Calculated properties

[r²SCAN] LuHf2In5 (Cmmm, orthorhombic): density = 10.22 g cm⁻³, average nearest-neighbour interatomic distance = 3.074 Å, a = 8.947 Å, lattice parameter b = 9.104 Å, cell length c = 4.412 Å, average bond length from Lu to its 12 closest atoms = 3.176 Å
[r²SCAN] Mg2NiCoSb2 (Ibam, orthorhombic): density = 6.195 g cm⁻³, average nearest-neighbour interatomic distance = 2.638 Å, a = 5.935 Å, lattice parameter b = 12.31 Å, cell length c = 6.012 Å, average bond length from Ni to its 12 closest atoms = 2.774 Å
[r²SCAN] Zr6Co6Li2Ni (Immm, orthorhombic): density = 7.024 g cm⁻³, average nearest-neighbour interatomic distance = 2.432 Å, a = 5.208 Å, lattice parameter b = 7.342 Å, cell length c = 12.04 Å, average bond length from Li to its 4 closest atoms = 2.493 Å
[PBEsol] NbTl2F4 (Fmmm, orthorhombic): density = 5.707 g cm⁻³, average nearest-neighbour interatomic distance = 2.271 Å, average bond length from Nb to its 6 closest atoms = 1.978 Å
[r²SCAN] Fe4CoNi3Pt4 (Imm2, orthorhombic): density = 13.35 g cm⁻³, average nearest-neighbour interatomic distance = 2.457 Å, a = 4.114 Å, lattice parameter b = 10.52 Å, cell length c = 7.122 Å, average bond length from Co to its 11 closest atoms = 2.605 Å
[PBEsol] Nb4Mn4Ru4AlGa3 (P-43m, cubic): density = 9.303 g cm⁻³, average nearest-neighbour interatomic distance = 2.608 Å, a = 6.036 Å, average bond length from Ga to its 8 closest atoms = 2.616 Å, average bond length from Al to its 8 closest atoms = 2.606 Å
[r²SCAN] Ba4Y4SbAs3 (Amm2, orthorhombic): density = 5.314 g cm⁻³, average nearest-neighbour interatomic distance = 3.224 Å, a = 6.696 Å, lattice parameter b = 6.692 Å, cell length c = 17.46 Å, average bond length from As to its 4 closest atoms = 3.068 Å
[PBEsol] Be3ZnTe2S2 (Cmm2): density = 4.445 g cm⁻³, average nearest-neighbour interatomic distance = 2.249 Å, a = 7.574 Å, lattice parameter b = 7.613 Å, cell length c = 5.336 Å, average bond length from Te to its 4 closest atoms = 2.435 Å